elementary step Ru(CH2CHCHCH)* + * → Ru* + CH2CHCHCH* on Ru(10-15) / r2SCAN+rVV10//rev-vdW-DF2 (remark: this method puts whole depositions too far uphill) / reaction energy for separately adsorbed reactants and products: 0.42 eV
direct dissociation of CN* to adsorbed C and adsorbed N over Mo(111) / RPBE//rev-vdW-DF2 (remark: not checked against measurements) / reaction energy for separately adsorbed reactants and products: -0.17 eV